DFT results

vacant As site near the boundary between Al$_{2}$O$_{3}$ and In$_{0.5}$Ga$_{0.5}$As(110), 0.6 Å into the In0.5Ga0.5As from interface 1, the upper (110) face of In0.5Ga0.5As against Al2O3, at a site bonded to 1 Al + 2 Ga + 1 In / HISS (remark: one site in one model; one charge is only metastable; the same calculation in HSE06 missed its lab check) / Fermi level position above the In$_{0.5}$Ga$_{0.5}$As VBM where the stable charge state changes between +3 and +1: -0.09 eV / Fermi level position above the In$_{0.5}$Ga$_{0.5}$As VBM where the stable charge state changes between +2 and +1: -0.28 eV